Calculations on tetragonal Al4C2SSe (I-4) with DFT (PBEsol) yield a C13 of 86.92 GPa, a C33 of 157.8 GPa, a C44 of 90.41 GPa, a VRH Poisson's ratio of 0.260, a longitudinal sound velocity vl (polycrystalline) of 7.838 km s⁻¹ and a vt (polycrystal) of 4.464 km s⁻¹.